We ran PET-MAD-S 1.6 (machine-learned potential) on ordered HfZn₀.₅Cd₀.₅ [No. 123] (remark: doubtful: it relaxed to a cell whose proportions differ from the given one's by over 8%) and found that its shear modulus (Hill average) is 53.97 GPa, its Young's modulus (Hill average) is 137.7 GPa, its elastic constant C11 is 164.2 GPa, its elastic constant C12 is 72.68 GPa, its elastic constant C13 is 73.35 GPa and its elastic constant C33 is 153.0 GPa. We ran PET-OMat-S (machine-learned potential) on MgGeN2 [I-42d] and found that its shear modulus (Hill average) is 80.55 GPa, its Young's modulus (Hill average) is 203.6 GPa, its elastic constant C11 is 233.0 GPa, its elastic constant C12 is 85.98 GPa, its elastic constant C13 is 121.7 GPa and its elastic constant C33 is 170.4 GPa. When Sb2O2S [P21/m] is calculated with MACE-MPA-0+D3(BJ) (machine-learned potential), the shear modulus (Hill average) is 14.08 GPa, the Young's modulus (Hill average) is 36.98 GPa and the Poisson's ratio (Hill average) is 0.313. When Li2InYSe4 [P2/m] is calculated with PET-MAD-S 1.6 (machine-learned potential), the shear modulus (Hill average) is 26.76 GPa, the Young's modulus (Hill average) is 66.55 GPa, the Poisson's ratio (Hill average) is 0.243, the longitudinal speed of sound in a polycrystal is 3.995 km/s, the transverse speed of sound in a polycrystal is 2.327 km/s and the elastic Debye temperature is 272.6 K.